DFT results

[LDA] ZrSn3S8, two-dimensional crystal, in-plane uniaxial ε = -0.75%, ⊥ shortest lattice translation (remark: doubtful: the differences between the cells may be largely numerical noise or rounding): CBM effective mass = 0.35 m_e
[SCAN] HfTi2Si3C6 in No. 157 (remark: doubtful): CBM effective mass = 0.35 m_e